Calculated properties

Task: estimate the DFT-r2SCAN result for orthorhombic LuInF<sub>6</sub> (space group No. 31).
Answer: bulk modulus 90 GPa

Q: What does DFT-r2SCAN give for Cs2CuPdCl5 (space group P4/mmm)?
A: The bulk modulus is 24 GPa.